DFT results

Formula & Space group & Case & Theory & Remark & Result \\
\hline
NiTi2S4 & C2/m & - & PBE & - & volume 16.1 Å³/atom \\
AuSn2Sb2 & Aea2 & +2% isotropic strain within the (001) plane & PBEsol & - & cell parameter a 6.698 Å; cell length b 12.31 Å; c 6.275 Å; ρ_calc 8.704 g/cm3; mean nearest-neighbour (NN) spacing 2.847 Å; minimum distance from Au to its nearest neighbors 2.846 Å \\
Ge3Si5 & Amm2 & - & GFN1-xTB (tight binding) & without LO-TO splitting & highest-frequency Γ mode without LO–TO splitting 435 1/cm \\
cotunnite-type calcium hydride & Pnma & sheared by +4.5% between the [001] and [100] axes & LDA (VWN) & - & calculated bandgap energy 2.68 eV \\